First-principles data

Compound & Theory & Remark & Migration barrier of the pair of substitutional Pt and a vacancy on Cu sites (along [1-10]) [eV] & Migration barrier of the pair of substitutional Pt and a vacancy on Cu sites (along [11-4]) [eV] & Migration barrier of the Pt interstitial or interstitialcy (along [1-10]) [eV] \\
\hline
Pt transport along the Σ9 (221) symmetric [1-10]-tilt grain boundary in face-centered cubic Cu & r2SCAN & this method missed its lab check & 0.65 & 0.65 & 0.60 \\